Calculated properties

V2MnCoIr2Al2 (P-4m2) | r²SCAN | reflectance (450 nm): 53 % | reflectance (550 nm): 48 % | reflectance (633 nm): 47 % | reflectance (650 nm): 48 %
monoclinic Y2Mg3Ga2 (No. 12) | r²SCAN | reflectance (450 nm): 48 % | reflectance (550 nm): 55 % | reflectance (633 nm): 57 % | reflectance (650 nm): 57 %
monoclinic Sc2Ni2Zn3 (No. 12) | r²SCAN | reflectance (450 nm): 52 % | reflectance (550 nm): 51 % | reflectance (633 nm): 56 % | reflectance (650 nm): 56 %
La3Ni3Zn (Cmcm) | r²SCAN | reflectance (450 nm): 58 % | reflectance (550 nm): 57 % | reflectance (633 nm): 56 % | reflectance (650 nm): 57 %
tetragonal MnPd6Al (No. 123) | r²SCAN | reflectance (450 nm): 63 % | reflectance (550 nm): 60 % | reflectance (633 nm): 57 % | reflectance (650 nm): 57 %
hexagonal Zr6RuAl2 (No. 189) | r²SCAN | reflectance (450 nm): 53 % | reflectance (550 nm): 52 % | reflectance (633 nm): 51 % | reflectance (650 nm): 50 %
La8P3NSe4 (R-3m) | r2SCAN+rVV10 | reflectance (450 nm): 27 % | reflectance (550 nm): 21 % | reflectance (633 nm): 12 % | reflectance (650 nm): 10 %
SrCu3Au2 (P6/mmm) | r²SCAN | reflectance (450 nm): 51 % | reflectance (550 nm): 58 % | reflectance (633 nm): 65 % | reflectance (650 nm): 67 %
trigonal Pt3Cu2Au (No. 164) | r²SCAN | reflectance (450 nm): 60 % | reflectance (550 nm): 65 % | reflectance (633 nm): 69 % | reflectance (650 nm): 69 %
cubic ZrRu2 (No. 227) | r²SCAN | reflectance (450 nm): 70 % | reflectance (550 nm): 75 % | reflectance (633 nm): 71 % | reflectance (650 nm): 71 %
orthorhombic Mg2Ag7Sn2Sb (No. 65) | r²SCAN | reflectance (450 nm): 61 % | reflectance (550 nm): 63 % | reflectance (633 nm): 66 % | reflectance (650 nm): 66 %
tetragonal Mg2Ta2FeCoIr2 (No. 115) | r²SCAN | reflectance (450 nm): 49 % | reflectance (550 nm): 48 % | reflectance (633 nm): 47 % | reflectance (650 nm): 46 %
monoclinic Nb8C3N2 (No. 12) | r²SCAN | reflectance (450 nm): 51 % | reflectance (550 nm): 52 % | reflectance (633 nm): 52 % | reflectance (650 nm): 52 %
monoclinic La8Cu2Al (No. 12) | r²SCAN | reflectance (450 nm): 64 % | reflectance (550 nm): 67 % | reflectance (633 nm): 67 % | reflectance (650 nm): 67 %
rhombohedral HfAu4Zn2 (No. 166) | r²SCAN | reflectance (450 nm): 59 % | reflectance (550 nm): 61 % | reflectance (633 nm): 64 % | reflectance (650 nm): 65 %
orthorhombic AcGa (No. 63) | r²SCAN | reflectance (450 nm): 55 % | reflectance (550 nm): 51 % | reflectance (633 nm): 51 % | reflectance (650 nm): 51 %
monoclinic La4ZnSe2S (No. 10) | r2SCAN+rVV10 | reflectance (450 nm): 18 % | reflectance (550 nm): 29 % | reflectance (633 nm): 47 % | reflectance (650 nm): 49 %
hexagonal LaPdAu4 (No. 187) | r²SCAN | reflectance (450 nm): 49 % | reflectance (550 nm): 51 % | reflectance (633 nm): 53 % | reflectance (650 nm): 53 %
orthorhombic LaMg4Ir (No. 51) | r²SCAN | reflectance (450 nm): 51 % | reflectance (550 nm): 54 % | reflectance (633 nm): 64 % | reflectance (650 nm): 65 %
CaLaMgSn (F-43m) | r²SCAN | reflectance (450 nm): 64 % | reflectance (550 nm): 56 % | reflectance (633 nm): 48 % | reflectance (650 nm): 48 %
orthorhombic Y4Pd3Au (No. 25) | r²SCAN | reflectance (450 nm): 45 % | reflectance (550 nm): 52 % | reflectance (633 nm): 53 % | reflectance (650 nm): 54 %
tetragonal LaCu4Sb3 (No. 123) | r²SCAN | reflectance (450 nm): 56 % | reflectance (550 nm): 54 % | reflectance (633 nm): 53 % | reflectance (650 nm): 53 %
tetragonal NbNi15Si4 (No. 123) | r²SCAN | reflectance (450 nm): 58 % | reflectance (550 nm): 64 % | reflectance (633 nm): 66 % | reflectance (650 nm): 67 %
monoclinic TaPt3Cu (No. 15) | r²SCAN | reflectance (450 nm): 52 % | reflectance (550 nm): 55 % | reflectance (633 nm): 56 % | reflectance (650 nm): 56 %